Within r²SCAN+rVV10, C(0001) [P6₃/mmc] deposited on CaGeN₂(100) [I4̄2d], lattice match 2 (remark: this method failed a lab check: work of separation) is found to have a work of separation of 0.410 J/m².